free-standing (-111) slab of monoclinic (P21/c) HfO$_{2}$ with 6 cation layers, bare slab, 1 Mg_Hf + 1 V_O per 44 Å² cell, Mg in the middle layers by PBEsol on r²SCAN+rVV10 geometries (remark: not checked against measurements) => solution energy (taking up rock-salt MgO and giving off monoclinic HfO2) 1.953 eV per Mg, absolute change in vacuum-level offset upon doping 0.18 eV